Ag2ZnGeS4 (space group I-42m) by PBEsol -> bulk modulus B 70 GPa
Mn7Ir intermetallic (space group I4/mmm) by PBEsol (remark: doubtful) -> bulk modulus B 196 GPa